{"formula": "clean monoclinic HfO2(-111) surface", "case": "surface Hf atom (bonded to 6 O, and to N of the adsorbate; 1.1 Å below the adsorbate-free surface's top heavy atom) beside intact adsorbed aniline, surface concentration Γ = 0.76 nm⁻²", "xc": "r2SCAN+rVV10", "minimum Hf–O bond length [Å]": 2.07, "longest Hf–O bond [Å]": 2.29, "r(Hf_surf–N_ads) [Å]": 2.44}
{"formula": "gas-phase ion-pair formation e⁻ + [Cu(iPr-amd)]2 → Cu(iPr-amd)⁺ + Cu(iPr-amd)⁻ (rearranged) + e⁻", "case": "iPr-amd: N,N'-diisopropylacetamidinato", "xc": "B2GP-PLYP-D3(BJ)//ωB97X-D3(BJ)", "remark": "not checked against measurements", "0 K thermochemical limit for the reaction [eV]": 10.49}
{"formula": "amorphous Al2O3 with 7.2 OH/nm²", "case": "reaction O-H* + MoCp2H2 → O-MoH(C5H5)2* + H2 (MoCp2H2 = bis(cyclopentadienyl)dihydridomolybdenum), 1.11 nm² of surface per supercell", "xc": "r2SCAN+rVV10", "remark": "not checked against measurements; one patch of a glass that a learned potential made; the slab has a lower form", "reaction energy including product desorption, relative to the separated reactants [eV]": -0.11}
{"formula": "amorphous InGaZnO4 with a low mass density of 5.24 g cm⁻³", "case": "O atom (bonded to 1 In and 2 Ga; 3.45 Å from the defect) at an O vacancy (charge +2; the missing O was bonded to 2 Ga and 1 Zn; nearest metals Zn at 2.3 Å, Ga at 2.5 Å, Ga at 2.7 Å, In at 3.3 Å and Ga at 3.8 Å)", "xc": "r²SCAN", "remark": "such values missed their lab check; a learned potential made the glass; includes a lasting rearrangement of the glass", "¹⁷O quadrupolar coupling constant C_Q [MHz]": 2.81, "asymmetry parameter of the nuclear quadrupole interaction": 0.43}
{"formula": "gaseous SnH2(C2H4)", "case": "name: (ethylene)dihydridotin", "xc": "ωB97M-V//ωB97X-D3(BJ)", "remark": "not checked against measurements", "vertical ionisation energy (VIE) [eV]": 8.13, "adiabatic ionization potential [eV]": 7.68, "EA (adiabatic, anion made up of loosely associated fragments) [eV]": 0.75, "E(neutral) − E(anion) at the optimised anion geometry (weakly bound fragments) [eV]": 1.24}
{"formula": "Ag", "sg": "Fm-3m", "case": "free-standing 1.42 nm thick (111) film, 6 atomic layers, 300 K, current along [10-1]", "xc": "PBEsol on rescaled r2SCAN geometries", "remark": "not checked against measurements", "ballistic conductance per unit width at E − E_F = -0.2 eV [G₀/nm]": 16.6, "ballistic conductance per unit width at E − E_F = -0.1 eV [G₀/nm]": 16.5, "ballistic conductance per unit width at E − E_F = +0.1 eV [G₀/nm]": 17.0, "ballistic conductance per unit width at E − E_F = +0.2 eV [G₀/nm]": 17.4}
{"formula": "benzotriazole adsorbed on α-quartz SiO2(0001) with 9.7 geminal silanols per nm²", "case": "molecular adsorption, coverage 0.70 nm⁻²", "xc": "HSE06-D3//r2SCAN+rVV10", "remark": "the same calculation in r2SCAN+rVV10 missed its lab check", "ΔE_ads (negative means binding) [eV]": -0.80}
{"formula": "an isolated pair of neutral Cr and Se atoms", "case": "lowest electronic state found", "xc": "scalar-relativistic r2SCAN", "HOMO energy at 0.25 Å [eV]": -3.23, "HOMO energy at 0.3 Å [eV]": -3.56, "HOMO energy at 0.35 Å [eV]": -3.65, "HOMO energy at 0.4 Å [eV]": -4.75, "HOMO energy at 0.45 Å [eV]": -4.73, "HOMO energy at 0.5 Å [eV]": -4.62}